Compound & Space group & Method & Ratio (cost of electron transfer between two ions)/(orbital broadening by hopping) & cRPA U/W ratio of the frontier d bands & on-site Coulomb repulsion U in the frontier d bands from constrained RPA [eV] \\
\hline
monoclinic K$_{2}$AgF$_{4}$ & - & constrained RPA (on r2SCAN's bands without spin) & 50.43 & 39.90 & 5.1 \\
Cu(IO$_{3}$)$_{2}$ & P2$_{1}$/m & constrained RPA (on PBEsol's bands without spin) & 9.43 & 5.92 & 1.8 \\